Calculated properties

* Cs2KZrOF5 (I4mm), neutral point defect v_F (6-fold site), vs. pure elements, 30 atoms/cell: DFT-PBEsol E_form 6.30 eV
* Rb2MnHgCl6 (R-3), neutral point defect v_Rb, vs. pure elements, 30 atoms/cell: DFT-r2SCAN (remark: not the ground state) E_form 4.63 eV
* MgCd2SeTe2 (Cm), neutral point defect Mg_Cd (site 3 of 4), vs. pure elements, 36 atoms/cell: PET-MAD-S 1.6 (machine-learned potential) E_form -1.19 eV
* MnCo5Al4 (P4/mmm), neutral Al vacancy (site 2 of 2), 40-atom cell, from the pure elements: MACE-MPA-0 (machine-learned potential) E_form 3.36 eV
* CoAg4Al3 (R3m), neutral Co vacancy, 32-atom cell, from the pure elements: DFT-PBEsol E_form 1.36 eV
* LaAlGe (P63/mmc), neutral point defect v_La (site 2 of 2), vs. pure elements, 48 atoms/cell: DFT-PBEsol E_form 3.32 eV
* CaZn (Cmcm), neutral Zn vacancy, 24-atom cell, Ca-rich: SOGGA11 (remark: doubtful: it includes the strain energy of another functional's geometry) E_form 0.14 eV
* RbKAuSb (Ama2), neutral K vacancy, 32-atom cell, from the pure elements: DFT-PBEsol (remark: doubtful) E_form 1.41 eV
* SrMgRh4 (F-43m), neutral point defect v_Sr, vs. pure elements, 24 atoms/cell: DFT (LDA) (remark: doubtful: it includes the strain energy of another functional's geometry) E_form 3.34 eV
* Hf5Ga2C3 (P-1), neutral Hf interstitial, 30-atom cell, from the pure elements: DFT-r2SCAN (remark: doubtful: it includes the strain energy of another functional's geometry) E_form 1.69 eV
* Sr3HfV2O9 (P-3m1), neutral Sr vacancy (site 1 of 2), 30-atom cell, from the pure elements: DFT-PBEsol E_form 5.35 eV
* NaYO2 (C2/c), neutral Na vacancy (site 2 of 2), 32-atom cell, from the pure elements: SOGGA (remark: doubtful: it includes the strain energy of another functional's geometry) E_form 3.88 eV
* rock-salt InAs (Fm-3m), neutral point defect Fe_i, In-rich limit, 32-atom supercell: DFT-PBEsol (remark: doubtful) E_form -0.71 eV
* Zr2Mo3Si4 (P21/c), neutral point defect v_Si (next to 5 Mo, 1 Si and 3 Zr), vs. pure elements, 36 atoms/cell: DFT-PBEsol E_form 2.71 eV
* Ta4Ni5Sn5 (I-4), neutral point defect v_Sn (9-fold site), vs. pure elements, 28 atoms/cell: optB88-vdW (remark: doubtful: it includes the strain energy of another functional's geometry) E_form 3.82 eV
* Hf2V3Pt (R-3m), neutral point defect Pt_Hf, vs. pure elements, 24 atoms/cell: DFT-PBEsol E_form 0.45 eV